Calculated properties

LAK on r²SCAN geometries predicts that an O atom (bonded to 2 In and 1 Ga; 3.02 Å from the defect) at an O vacancy (charge 0; the missing O was bonded to 2 In and 2 Ga; nearest metals In at 1.7 Å, Ga at 1.7 Å, In at 2.1 Å, Ga at 2.9 Å and Ga at 3.6 Å) in amorphous oxide of In and Ga in the atomic ratio 2:1 (remark: such values missed their lab check; a learned potential made the glass; includes a lasting rearrangement of the glass) has a NQCC C_Q for ¹⁷O of -3.65 MHz.

LAK on r²SCAN geometries gives an O atom (neighbours Ga at 1.87 Å (which has 3 O), Ga at 1.89 Å (4 O), Zn at 2.05 Å (4 O); 2.21 Å from the defect) at an O vacancy holding one H (charge -1; as H on metal; the missing O was bonded to 1 In, 1 Ga and 1 Zn; nearest metals Zn at 1.7 Å, In at 2.0 Å, Ga at 2.6 Å, Ga at 3.4 Å and Ga at 3.6 Å) in non-crystalline InGaZnO4 formed by cooling at 3 kelvin per picosecond (remark: such values missed their lab check; a learned potential made the glass; metals trap two of the electrons, and in HSE06 such forms are almost never as stable as charge +1) a NQCC C_Q for ¹⁷O of 4.98 MHz and an EFG asymmetry parameter η of 0.42.

HSE06 on r²SCAN geometries gives an O atom (bonded to 3 In; to 2 In and 1 Zn without the defect; 3.57 Å from the defect) at an O vacancy holding one H (charge +1; as H on metal; the missing O was bonded to 3 In and 1 Zn; nearest metals In at 2.3 Å, In at 2.4 Å, In at 2.4 Å, Zn at 2.7 Å and In at 2.9 Å) in amorphous In-Zn oxide (In:Zn = 2:1) (remark: such values missed their lab check; a learned potential made the glass; the structure isn't a minimum in HSE06; includes a lasting rearrangement of the glass; the sign means little, as η is near 1) a NQCC C_Q for ¹⁷O of 4.20 MHz.

r²SCAN predicts that an O atom (bonded to 2 Ga and 2 Zn; 3.79 Å from the defect) at an O vacancy (charge 0; the missing O was bonded to 4 Zn; nearest metals Zn at 1.7 Å, Zn at 1.8 Å, Zn at 2.0 Å, Zn at 3.1 Å and Zn at 3.3 Å) in amorphous oxide of Ga and Zn in the atomic ratio 1:2 (remark: such values missed their lab check; a learned potential made the glass) has a NQCC C_Q for ¹⁷O of -3.30 MHz and an EFG asymmetry parameter η of 0.34.

HSE06 on r²SCAN geometries gives an O atom (of a hydroxyl; neighbours Zn at 1.93 Å (which has 4 O), Zn at 1.93 Å (4 O); H at 1.022 Å; 1.02 Å from the defect) at interstitial H (charge -1; as a hydroxyl; nearest metals Zn at 2.4 Å, Zn at 2.6 Å, Zn at 2.7 Å, Zn at 2.9 Å and Zn at 3.0 Å) in amorphous oxide of In and Zn in the atomic ratio 1:5 (remark: such values missed their lab check; a learned potential made the glass; it may ionize in a larger cell; metals trap two of the electrons, and in HSE06 such forms are almost never as stable as charge +1) a NQCC C_Q for ¹⁷O of -4.36 MHz and an EFG asymmetry parameter η of 0.89.

LAK on r²SCAN geometries predicts that an O atom (bonded to 4 In; 3.19 Å from the defect) at an O vacancy holding one H (charge +1; as H on metal; the missing O was bonded to 4 In; nearest metals In at 2.0 Å, In at 2.1 Å, In at 2.2 Å, In at 2.9 Å and In at 3.5 Å) in amorphous In2O3 (remark: such values missed their lab check; a learned potential made the glass) has a NQCC C_Q for ¹⁷O of 5.04 MHz.

r²SCAN with semicore states predicts that an O atom (bonded to 4 Zn at 1.95 to 2.03 Å) (the higher in coupling of 2 such) in amorphous oxide of Ga and Zn in the atomic ratio 1:5 (undefected host, quenched structure no. 7) (remark: such values missed their lab check; a learned potential made the glass) has a NQCC C_Q for ¹⁷O of 2.81 MHz.

LAK on r²SCAN geometries predicts that an O atom (bonded to 1 In, 2 Ga and 1 Zn at 1.84 to 2.27 Å) in amorphous oxide with a metal composition of In:Ga:Zn = 1:4:1 (undefected host, quenched structure no. 5) (remark: such values missed their lab check; a learned potential made the glass) has a NQCC C_Q for ¹⁷O of -2.74 MHz.

LAK on r²SCAN geometries gives an O atom (bonded to 3 Ga; 2.92 Å from the defect) at interstitial H (charge -1; as a hydroxyl; nearest metals Ga at 2.5 Å, Ga at 2.7 Å, Ga at 3.1 Å, Ga at 3.3 Å and Ga at 3.3 Å) in amorphous oxide of Ga and Zn in the atomic ratio 2:1 (remark: such values missed their lab check; a learned potential made the glass; metals trap two of the electrons; includes a lasting rearrangement of the glass) a NQCC C_Q for ¹⁷O of 5.22 MHz.

r²SCAN with semicore states predicts that an O atom (bonded to 2 In and 1 Zn at 1.97 to 2.13 Å) in amorphous oxide of In and Zn in the atomic ratio 1:3 (undefected host, quenched structure no. 6) (remark: such values missed their lab check; a learned potential made the glass) has a NQCC C_Q for ¹⁷O of 2.87 MHz.

r²SCAN gives an O atom (bonded to 2 In and 1 Ga; 2.71 Å from the defect) at interstitial H (charge +1; as a hydroxyl; nearest metals Ga at 2.3 Å, Ga at 2.6 Å, In at 2.7 Å, Zn at 3.2 Å and In at 3.2 Å) in amorphous In-Ga-Zn oxide (In:Ga:Zn = 4:1:1) (remark: such values missed their lab check; a learned potential made the glass) a NQCC C_Q for ¹⁷O of 3.38 MHz and an EFG asymmetry parameter η of 0.37.

HSE06 on r²SCAN geometries predicts that an O atom (bonded to 1 In, 1 Ga and 1 Zn; 3.93 Å from the defect) at an O vacancy holding two H (charge +2; as one H on metal and a hydroxyl; the missing O was bonded to 2 In, 1 Ga and 1 Zn; nearest metals Zn at 2.0 Å, In at 2.2 Å, In at 2.3 Å, Ga at 2.5 Å and In at 3.4 Å) in amorphous In-Ga-Zn oxide (In:Ga:Zn = 1:2:1) (remark: such values missed their lab check; a learned potential made the glass) has a NQCC C_Q for ¹⁷O of 5.45 MHz.

r²SCAN with semicore states gives an O atom (bonded to 1 In and 3 Zn at 1.88 to 2.17 Å) in amorphous In-Ga-Zn oxide (In:Ga:Zn = 2:1:3) (defect-free, quenched sample 4) (remark: such values missed their lab check; a learned potential made the glass) a NQCC C_Q for ¹⁷O of -2.10 MHz.

r²SCAN predicts that an O atom (bonded to 2 In and 2 Zn; 3.15 Å from the defect) at interstitial H (charge -1; as H on metal; nearest metals Ga at 1.7 Å, Zn at 1.8 Å, Zn at 2.3 Å, Ga at 2.4 Å and Ga at 3.5 Å) in amorphous In-Ga-Zn oxide (In:Ga:Zn = 1:1:2) (remark: such values missed their lab check; a learned potential made the glass; usually not the lowest form at this charge) has a NQCC C_Q for ¹⁷O of -4.44 MHz and an EFG asymmetry parameter η of 0.52.

LAK on r²SCAN geometries predicts that an O atom (bonded to 1 In, 2 Ga and 1 Zn; 2.90 Å from the defect) at interstitial H (charge -1; as H on metal; nearest metals In at 1.8 Å, In at 2.1 Å, Ga at 2.7 Å, Ga at 2.8 Å and In at 3.2 Å) in amorphous oxide with a metal composition of In:Ga:Zn = 2:3:1 (remark: such values missed their lab check; a learned potential made the glass; the structure isn't a minimum in HSE06; usually not the lowest form at this charge; includes a lasting rearrangement of the glass; the sign means little, as η is near 1) has a NQCC C_Q for ¹⁷O of -2.52 MHz.

LAK on r²SCAN geometries predicts that an O atom (bonded to 2 In and 1 Ga; 3.53 Å from the defect) at an O vacancy (charge 0; the missing O was bonded to 2 Ga and 1 Zn; nearest metals Ga at 1.0 Å, Ga at 2.0 Å, Zn at 2.4 Å, Zn at 3.1 Å and Zn at 3.6 Å) in amorphous oxide with a metal composition of In:Ga:Zn = 1:3:6 (remark: such values missed their lab check; a learned potential made the glass) has a NQCC C_Q for ¹⁷O of 2.77 MHz.

r²SCAN with semicore states predicts that an O atom (bonded to 3 In and 1 Ga at 2.02 to 2.22 Å) in amorphous In-Ga oxide (In:Ga = 3:1) (defect-free, quenched sample 7) (remark: such values missed their lab check; a learned potential made the glass) has a NQCC C_Q for ¹⁷O of 3.24 MHz.

LAK on r²SCAN geometries gives an O atom (bonded to 3 In; 3.90 Å from the defect) at interstitial H (charge -1; as H on metal; nearest metals In at 1.8 Å, In at 2.1 Å, In at 3.1 Å, Ga at 3.3 Å and Ga at 3.3 Å) in amorphous In-Ga oxide (In:Ga = 1:1) (remark: such values missed their lab check; a learned potential made the glass; usually not the lowest form at this charge; includes a lasting rearrangement of the glass) a NQCC C_Q for ¹⁷O of 3.82 MHz.

r²SCAN gives an O atom (neighbours Zn at 1.99 Å (which has 4 O), In at 2.10 Å (5 O), In at 2.20 Å (5 O), In at 2.38 Å (5 O); 3.97 Å from the defect) at an O vacancy (charge +2; the missing O was bonded to 4 In; nearest metals In at 2.2 Å, In at 2.2 Å, In at 2.4 Å, In at 2.4 Å and In at 3.0 Å) in amorphous oxide of In and Zn in the atomic ratio 5:1 (remark: such values missed their lab check; a learned potential made the glass) a NQCC C_Q for ¹⁷O of -1.75 MHz and an EFG asymmetry parameter η of 0.07.

LAK on r²SCAN geometries predicts that an O atom (bonded to 3 In and 1 Zn; 3.81 Å from the defect) at an O vacancy holding one H (charge -1; as H on metal; the missing O was bonded to 2 In and 1 Ga; nearest metals Ga at 1.6 Å, In at 1.7 Å, In at 2.4 Å, Zn at 3.3 Å and Zn at 3.7 Å) in amorphous oxide with a metal composition of In:Ga:Zn = 5:1:6 (remark: such values missed their lab check; a learned potential made the glass; it may ionize in a larger cell; metals trap two of the electrons, and in HSE06 such forms are almost never as stable as charge +1) has a NQCC C_Q for ¹⁷O of 1.73 MHz.

LAK on r²SCAN geometries gives an O atom (bonded to 3 Ga at 1.85 to 1.95 Å) (the 2nd highest in coupling of 4 such) in amorphous Ga2O3 (undefected host, quenched structure no. 7) (remark: such values missed their lab check; a learned potential made the glass) a NQCC C_Q for ¹⁷O of 5.06 MHz.

LAK on r²SCAN geometries predicts that an O atom (bonded to 2 Ga and 1 Zn; 2.89 Å from the defect) at an O vacancy (charge 0; the missing O was bonded to 1 Ga and 2 Zn; nearest metals Zn at 1.4 Å, Ga at 1.7 Å, Zn at 1.9 Å, Ga at 3.1 Å and Ga at 3.4 Å) in amorphous Ga-Zn oxide (Ga:Zn = 1:1) (remark: such values missed their lab check; a learned potential made the glass) has a NQCC C_Q for ¹⁷O of 4.20 MHz.

HSE06 on r²SCAN geometries predicts that an O atom (bonded to 3 Ga and 1 Zn; to 3 Ga without the defect; 3.78 Å from the defect) at interstitial H (charge -1; as a hydroxyl; nearest metals Ga at 2.4 Å, Ga at 2.6 Å, Ga at 2.7 Å, Zn at 3.0 Å and Ga at 3.2 Å) in amorphous Ga-Zn oxide (Ga:Zn = 5:1) (remark: such values missed their lab check; a learned potential made the glass; metals trap two of the electrons) has a NQCC C_Q for ¹⁷O of 4.81 MHz.

HSE06 on r²SCAN geometries predicts that an O atom (bonded to 1 In, 1 Ga and 1 Zn; 2.78 Å from the defect) at interstitial H (charge -1; as H on metal; nearest metals Zn at 1.7 Å, In at 1.8 Å, In at 2.6 Å, In at 3.3 Å and Ga at 3.7 Å) in amorphous oxide with a metal composition of In:Ga:Zn = 3:2:1 (remark: such values missed their lab check; a learned potential made the glass; usually not the lowest form at this charge) has a NQCC C_Q for ¹⁷O of 4.56 MHz.